Compound & Space group & System & Theory & Remark & Result \\
\hline
triclinic RuSi4P4 & P1 & Sn on the P site (SnP) (site 4 of 4), 1 in 24 & optB88-vdW & doubtful: it includes the strain energy of another functional's geometry & substitutional energy 2.84 eV \\
monoclinic Sr2CuP2O8 (001) & C2/m & 6.3 Å film & HISS & not the ground state & highest spin magnetic moment among all atomic sites 0.795 μB \\